Calculated properties

HSE06 on r²SCAN geometries run on heavily niobium-doped β-Ga2O3 (C2/m) with dopants occupying 4.17% of the gallium sites (1.6×10²¹ atoms/cm³), neutral dopant in a periodic supercell, site coordinated by 6 O, undoped r2SCAN lattice parameters, C_s site symmetry, without SOC (remark: not checked against measurements; dopant states pin the Fermi level, so the carrier count is an estimate) finished: mean energy of the second-lowest majority-spin Nb d level in the conduction band (above the valence band edge) = 6.56 eV, bottom of the second-lowest majority-spin Nb d level in the conduction band (above the valence band edge) = 6.45 eV, top of the second-lowest majority-spin Nb d level in the conduction band (above the valence band edge) = 6.72 eV, filling of the second-lowest majority-spin Nb d level in the conduction band = 0.0 %, share on Nb of the second-lowest majority-spin Nb d level in the conduction band = 62 %